{"formula": "KNa2P (010)", "sg": "Pmmn, no. 59", "case": "t_film = 6.4 Å", "xc": "vdW-DF3-opt2", "remark": "doubtful: it includes the strain energy of another functional's geometry", "γ_surf [J m⁻²]": 0.36}
{"formula": "Rh2NiAl3 (101)", "sg": "P4/mmm, no. 123", "case": "t_film = 11.2 Å", "xc": "OFR2", "remark": "doubtful: it includes the strain energy of another functional's geometry", "γ_surf [J m⁻²]": 2.49}
{"formula": "Cd2Hg2SSe3 (11-20)", "sg": "P3m1, no. 156", "case": "t_film = 10.7 Å", "xc": "DFT (PBEsol)", "γ_surf [J m⁻²]": 0.24}
{"formula": "YGa3Al2 (11-20)", "sg": "P-3m1, no. 164", "case": "t_film = 11.3 Å", "xc": "r2SCAN+SOC", "remark": "doubtful: it includes the strain energy of another functional's geometry", "γ_surf [J m⁻²]": 1.03}
{"formula": "CaCuBi (010)", "sg": "Pnma, no. 62", "case": "t_film = 9.2 Å", "xc": "PBEsol+D3(BJ)", "remark": "doubtful: it includes the strain energy of another functional's geometry", "γ_surf [J m⁻²]": 1.34}
{"formula": "InGa2Al2N5 (110)", "sg": "I4mm, no. 107", "case": "t_film = 6.4 Å", "xc": "DFT-LDA", "remark": "doubtful: it includes the strain energy of another functional's geometry", "γ_surf [J m⁻²]": 1.00}
{"formula": "Pd8SbP2", "sg": "C2/m", "case": "(100) surface, 7.1 Å film", "xc": "DFT (PBEsol)", "remark": "doubtful: this method may have relaxed the cell to another structure than the given one", "γ_surf [J m⁻²]": 1.30}
{"formula": "Rh2Ga5 (001)", "sg": "C2/c, no. 15", "case": "t_film = 10.7 Å", "xc": "PET-OMAD-S (machine-learned potential)", "γ_surf [J m⁻²]": 1.15}